Calculated properties

Calculations on the reaction O-H* + SiMe3(NEt2) → O-SiMe3* + HNEt2 (first ligand exchange) on OH-covered a-SiO2 with 4.1 OH nm⁻² (in-plane supercell area 1.45 nm²) with ωB97M-V//r²SCAN+rVV10 with a CCSD(T) cluster correction (remark: r2SCAN+rVV10 missed its lab check on barriers; a higher saddle may lie on the way; one patch of a glass that a learned potential made; the reference surface relaxed to a lower form; the saddle covers only a later part of the step; the saddle covers only part of the step) yield a reverse barrier height with respect to the products in their adsorbed state of 0.94 eV.
Calculations on the etch step *NH + HBr(g) → Br (on 3 Mo) + *NH-H (HBr splitting its H-Br bond; once the site has reacted with 1 HBr) on Mo2N(001) (β phase, bare surface) (1.44 nm² slab cell) with rev-vdW-DF2//r²SCAN+rVV10 (remark: not checked against measurements; a barrierless path may exist; a higher saddle may lie on the way; a lower path may exist; its electronic state is in doubt; r2SCAN+rVV10's magnetism here may be an artefact; the saddle covers only a later part of the step; the saddle covers only part of the step; the surface is metastable, as it has a lower form) yield a reverse reaction barrier of 0.77 eV.
Calculations on the reaction MoOCl4 → MoOCl3* + Cl* (dissociative adsorption) on unpassivated Ir(111) surface (in-plane supercell area 1.02 nm²) with r²SCAN+rVV10 (remark: this method missed its lab check on barriers; a higher saddle may lie on the way; a lower path may exist; the saddle covers only a later part of the step; the saddle covers only part of the step) yield an Ea,rev of 0.42 eV.
Calculations on the reaction F* + SiF3* → SiF4 (ligand's removal by a reducing agent's fragment; following SiF4 → SiF3* + F*; the grafted Si is bonded to three Ta of the surface) on unpassivated Ta(110) surface (in-plane supercell area 1.23 nm²) with RPBE//r²SCAN+rVV10 (remark: not checked against measurements; its electronic state is in doubt; other bonds change too) yield a reverse barrier height with respect to the products in their adsorbed state of 0.82 eV.
Calculations on the etch step (*Ge)2GeBr2 + HCl(g) → (*Ge)GeBr2Cl + *GeH (HCl breaking the Ge-Ge back bond; once the site has reacted with 1 Br2) on Ge(111), with one Br on each top Ge atom (1.25 nm² cell) with r²SCAN+rVV10 (remark: this method missed its lab check on barriers; a barrierless path may exist; a higher saddle may lie on the way; an adsorbed atom starts beneath the surface; includes the strain of a crowded layer; other bonds change too; the path was followed in a higher electronic state; the saddle covers only a later part of the step; the saddle covers only part of the step) yield a reverse reaction barrier of 0.86 eV.
Calculations on the reaction O-H* + HfCl4 → O-HfCl3* + HCl (first ligand exchange) on hydroxylated monoclinic HfO2(001) with 7.6×10¹⁴ cm⁻² bridging OH groups (in-plane supercell area 1.06 nm²) with r²SCAN+rVV10 (remark: this method missed its lab check on barriers; a higher saddle may lie on the way; a lower path may exist; the saddle covers only a later part of the step; the saddle covers only part of the step) yield a reverse barrier height with respect to the products in their adsorbed state of 0.63 eV.
Calculations on the etch step (*Si)SiI3 + HI(g) → *SiH + SiI4(g) (HI breaking the last Si-Si back bond; once the site has reacted with 2 HI) on H-terminated Si(111) (one H per surface Si atom) (A_cell = 1.15 nm²) with r²SCAN+rVV10 (remark: this method missed its lab check on barriers; a lower path may exist; may include the relief of strain in an etched pit; other bonds change too) yield an energy barrier for the back reaction from the adsorbed product complex of 2.40 eV.
With HSE06-D3(BJ)//r²SCAN+rVV10, we obtain for the etch step (*Si)SiF3 + *Ge-F → *Si-*Ge + SiF4(g), where the two that stay were already bonded before the step (SiF4 leaving, with a neighbour's F; once the site has reacted with 2 F2) on Si0.5Ge0.5(100)-(2×1):F (one F per dimer atom) (at the Si initially coordinated to three F (1.56, 1.58, 1.60 Å) and one Si (2.33 Å), cleavage of its 2.33 Å bond, 1.22 nm² surface cell) (remark: r2SCAN+rVV10 missed its lab check on barriers; may include the relief of strain in an etched pit; one random arrangement of the alloy) an energy barrier for the back reaction from the adsorbed product complex of 1.00 eV.
Calculations on a silicon dangling bond back-bonded to three oxygen atoms near the interface of SiO2 with Si(110) (4.3 Å into the amorphous SiO2 from interface 2, total charge 0, reaction: Si-H + H2O → Si-OH + H2) with HSE06 (remark: one path at one site in one model; may include a change elsewhere in the stack; not checked against measurements) yield an Ea,rev of 2.11 eV.
With HISS, we obtain for an O vacancy near the interface of amorphous ZrO2 on amorphous Al2O3 (1.9 Å into the amorphous Al2O3 from interface 1, total charge +2, reaction: H in the O vacancy + H on a nearby anion → the vacancy + H2) (remark: one path at one site in one model; an end point may not be fully relaxed; the products have a lower arrangement; not checked against measurements) an Ea,rev of 0.13 eV.
With ωB97M-V//r²SCAN+rVV10, we obtain for the reaction GeH4(g) + H* → GeH3* + H2(g) (exchange with a surface group; the molecule's H atom bonds to the surface group's H atom, and the rest of the molecule stays on the surface) at a surface N adatom on H-covered AlN(0001)-2×2 with N adatoms (1.00 nm² cell) (remark: not checked against measurements; the product isn't quite the equation's) a reverse barrier height with respect to the products in their adsorbed state of 0.38 eV.
With RPBE//r²SCAN+rVV10, we obtain for the reaction Ga(CH3)3(g) + NH2* → NH(Ga(CH3)2)* + CH4(g) (exchange with a surface group; the two bonds swap partners) at a surface Ga atom on GaN (10-10) surface, otherwise clean (H on an adjacent N, 1.32 nm² surface cell) (remark: not checked against measurements; a higher saddle may lie on the way; the saddle covers only a later part of the step; the saddle covers only part of the step) a reverse barrier height with respect to the products in their adsorbed state of 0.47 eV.